Simulation summary

## Hf$_3$Zr$_3$CN$_3$ [No. 1], Ti at the Zr position (next to 2 C and 4 N), 1 in 9
r2SCAN+SOC results
remark: doubtful: it includes the strain energy of another functional's geometry
substitutional energy: 0.50 eV

## B2 TiCo [No. 221], Li at the Ti position, 1 in 16
PBEsol results
substitutional energy: 0.75 eV

## Zn$_2$SnSiP$_4$ [No. 82], Ge at the P position, 1 in 16
SCAN+rVV10 results
remark: doubtful: it includes the strain energy of another functional's geometry
substitutional energy: 1.52 eV

## SrCa$_3$Cu$_4$ [No. 156], Pd at the Cu position (site 2 of 4), 1 in 16
HSE06 results
remark: doubtful: it includes the strain energy of another functional's geometry
substitutional energy: -1.29 eV

## IrSn [No. 164], vanadium at the Sn position, 1 in 18
r2SCAN+SOC results
substitutional energy: 0.56 eV

## AuSnSb [No. 216], Ge at the Sb position, 1 in 8
HSE06 results
remark: doubtful: it includes the strain energy of another functional's geometry
substitutional energy: 0.40 eV

## pilsenite (Bi$_4$Te$_3$), Be at the Bi position (3-fold site), 1 in 16
optB88-vdW results
remark: doubtful: it includes the strain energy of another functional's geometry
substitutional energy: 1.85 eV

## W$_2$Ir$_3$Zn [No. 123], Li at the Zn position, 1 in 4
rev-vdW-DF2 results
remark: doubtful: it includes the strain energy of another functional's geometry
substitutional energy: 0.23 eV

## PbZn3S4 [P-43m], B substituting for Zn, 1 in 12
MACE-MPA-0 (machine-learned potential) results
substitutional energy: 2.30 eV

## Ba$_3$FeNb$_2$O$_9$ [No. 164], Mo at the Nb position, 1 in 6
r²SCAN results
remark: doubtful
substitutional energy: 2.63 eV

## LaAu$_5$ [No. 191], Sc at the La position, 1 in 6
HSE06 results
remark: doubtful: it includes the strain energy of another functional's geometry
substitutional energy: 1.40 eV

## SiSe$_2$ [No. 14], Be at the Si position (site 2 of 2), 1 in 8
r2SCAN+rVV10+SOC results
substitutional energy: 1.04 eV

## Nb$_3$WSi$_2$C$_6$ [No. 156], Hf at the Nb position (site 1 of 3), 1 in 9
PBEsol results
substitutional energy: -0.59 eV

## Mg$_2$Pt$_9$Ag [No. 123], Zn at the Mg position, 1 in 4
rev-vdW-DF2 results
remark: doubtful: it includes the strain energy of another functional's geometry
substitutional energy: 1.13 eV

## Sr2MgAu3Al4 [C222], Tl substituting for Al (site 1 of 3), 1 in 12
WC results
remark: doubtful: it includes the strain energy of another functional's geometry
substitutional energy: 1.08 eV

## Sn$_3$Te$_4$ [No. 166], Bi at the Sn position (site 2 of 2), 1 in 12
optB86b-vdW results
remark: doubtful: it includes the strain energy of another functional's geometry
substitutional energy: 0.10 eV

## Zn2SeTe [P3m1], Br substituting for Te (site 4 of 4), 1 in 12
PBEsol results
remark: doubtful
substitutional energy: 0.58 eV

## HfNiAl$_5$ [No. 123], Ti at the Hf position, 1 in 4
LDA results
remark: doubtful: it includes the strain energy of another functional's geometry
substitutional energy: 0.09 eV

## NbTe$_4$ [No. 15], Ba at the Nb position, 1 in 6
AM05 results
remark: doubtful: it includes the strain energy of another functional's geometry
substitutional energy: -0.21 eV

## HfCoNiSi3 [R3m], Al substituting for Ni, 1 in 4
r2SCAN+rVV10 results
substitutional energy: 1.06 eV

## Nb$_2$C [No. 164], Mn at the Nb position, 1 in 18
r2SCAN+rVV10 results
substitutional energy: 1.24 eV

## cubic Laves phase TiCo$_2$, Nb at the Co position, 1 in 16
PET-OMat-S (machine-learned potential) results
substitutional energy: 0.86 eV

## Ca$_2$TiPt$_3$Si$_4$ [No. 21], Co at the Pt position (4-fold site), 1 in 9
r²SCAN results
substitutional energy: 2.21 eV

## PdSn$_5$ [No. 69], Bi at the Sn position (site 1 of 3), 1 in 20
r²SCAN results
substitutional energy: -0.06 eV

## La$_3$Ru [No. 62], Fe at the Ru position, 1 in 8
optB86b-vdW results
remark: doubtful: it includes the strain energy of another functional's geometry
substitutional energy: 0.91 eV

## SnAs, P at the As position in a sheet, 1 in 18
PBEsol results
substitutional energy: 0.12 eV

## IrSF, Ni at the Ir position in a sheet, 1 in 12
r2SCAN+rVV10 results
substitutional energy: -0.33 eV

## Sc2Ni3Zn [P63/mmc], Mg substituting for Sc, 1 in 12
LDA results
remark: doubtful: it includes the strain energy of another functional's geometry
substitutional energy: 0.62 eV

## Ta$_2$Se$_3$Te [No. 187], As at the Se position (site 3 of 3), 1 in 18
r2SCAN+D3(BJ) results
substitutional energy: 1.70 eV

## Li$_2$O [No. 225], P at the O position, 1 in 16
WC results
remark: doubtful: it includes the strain energy of another functional's geometry
substitutional energy: 7.30 eV

## TiTe2 [P63mc], Bi substituting for Te (site 1 of 2), 1 in 16
rev-vdW-DF2 results
remark: doubtful: it includes the strain energy of another functional's geometry
substitutional energy: 1.23 eV

## HfTiS2Se2 [P3m1], N substituting for S (site 2 of 4), 1 in 12
GAM results
remark: doubtful: it includes the strain energy of another functional's geometry
substitutional energy: 0.94 eV